{"formula": "Ta2NbW2Al4", "sg": "C2/m", "xc": "PET-OMAD-S (machine-learned potential)", "wavenumber of the lowest-lying optical phonon at the Brillouin zone centre (negative if imaginary) [cm^-1]": 93.55}
{"formula": "C₁₀H₁₀Cl₄N₂Pt", "sg": "C2/m, monoclinic", "xc": "HSE06+D3(BJ)", "remark": "without LO-TO splitting", "highest phonon wavenumber at q = 0 (without LO–TO splitting) [cm^-1]": 3284}
{"formula": "TaAs₂PO₁₀", "sg": "Fmmm, orthorhombic", "case": "external pressure of 8 GPa", "xc": "PET-OMat-S (machine-learned potential)", "mean atomic volume [Å3/atom]": 9.7}
{"formula": "CaAg2Se2", "sg": "P-3m1", "xc": "revM06", "calculated band gap Eg [eV]": 3.09}